PET-OMat-S (machine-learned potential) predicts that a neutral interstitial Li atom (Liᵢ) in CuPt-ordered AsGa₂P [R3m, #160] (28-atom cell, from the pure elements) has an energy of formation of -0.25 eV.
HSE06 predicts that a neutral Y-on-Fe antisite (site 1 of 2) in YFe6Ga6 [Immm] (26-atom cell, from the pure elements) (remark: doubtful: it includes the strain energy of another functional's geometry) has an energy of formation of 3.43 eV.
r²SCAN predicts that neutral antisite Te on the Ga sublattice (TeGa) (site 5 of 5) in a sheet of Ga₅InSe₃Te₃ (36-atom cell, from the pure elements) (remark: doubtful) has an energy of formation of 2.47 eV.
r²SCAN+D3(BJ) gives a neutral interstitial C atom (Cᵢ) in Cu₇Zn [Fm3̄m, #225] (32-atom cell, Cu-rich) an energy of formation of 2.74 eV.
PET-OMAD-S (machine-learned potential) gives the neutral W vacancy (VW) (6-fold site) in B₂W₃ [P4/mbm, #127] (30-atom cell, W-rich) an energy of formation of 2.01 eV.
r²SCAN+D3(BJ) gives a neutral C vacancy in Zr4CO [Pnc2] (24-atom cell, from the pure elements) an energy of formation of 1.96 eV.
PET-OMat-S (machine-learned potential) gives the neutral Ge vacancy (VGe) (next to 2 Ge, 3 Sc and 4 Y) in Ge₂ScY [Pmc2₁, #26] (32-atom cell, from the pure elements) an energy of formation of 2.11 eV.
r²SCAN predicts that the neutral P vacancy (VP) (next to 1 P) in GaInP₂ [R3̄m, #166] (32-atom cell, from the pure elements) has an energy of formation of 1.48 eV.
PBEsol gives a neutral Sb vacancy in Ti2FeCoSb2 [I-42d] (24-atom cell, from the pure elements) an energy of formation of 4.79 eV.
HSE06 predicts that the neutral P vacancy (VP) (site 4 of 4) in AsIn₄P₂Sb [Pm, #6] (32-atom cell, from the pure elements) (remark: doubtful: it includes the strain energy of another functional's geometry) has an energy of formation of 2.47 eV.
rev-vdW-DF2 predicts that a neutral interstitial N atom (Nᵢ) in Rh₃V [P6₃/mmc, #194] (24-atom cell, V-rich) (remark: doubtful: it includes the strain energy of another functional's geometry) has an energy of formation of 1.09 eV.
WC predicts that neutral antisite Au on the Zr sublattice (AuZr) in AuNiRhZn₃Zr₃ [P3, #143] (27-atom cell, from the pure elements) (remark: doubtful: it includes the strain energy of another functional's geometry) has an energy of formation of 1.59 eV.